Compound & Space group & System & Theory & Result \\
\hline
Ge7Si & P-43m & - & r2SCAN meta-GGA & magnetization M 0.00 Bohr magnetons per atom \\
Nb$_{12}$SnGe$_{3}$ & R$\bar{3}$c, rhombohedral & (10$\bar{1}$0) surface & r2SCAN meta-GGA & E$_{surf}$ 2.01 J m⁻² \\
RhSbAs & P2$_{1}$/c, monoclinic & - & r2SCAN meta-GGA & volume 19.7 A^3/atom \\
MgHg$_{3}$As$_{16}$ & P1, triclinic & temperature: 600, bands: hse06, carriers: electrons, doping: 19 & strained cells' stresses (r2SCAN) & longitudinal elastic modulus (AMSET input) 61 GPa \\
PaCuGe & P6$_{3}$/mmc, hexagonal & - & r2SCAN meta-GGA & theoretical density 10.74 g/cc; energy relative to competing phases -27 meV atom⁻¹; cohesive energy of the solid 5.13 eV/atom; total density of states (TDOS) at E$_{F}$ 0.50 per eV per atom \\
La$_{12}$TiV$_{13}$O$_{42}$ & P1, triclinic & - & r2SCAN meta-GGA & G-modulus 91 GPa; Young's modulus (Y) 234 GPa \\
CuPt2TiO7 & P-1 & - & Slack's formula on r2SCAN+U's elastic constants & κ$_{L}$ (Slack, 300 K) 3.1 W/mK \\
Sr4Zr3O10 & Pbca & - & r2SCAN meta-GGA & magnetization M 0.00 Bohr magnetons per atom \\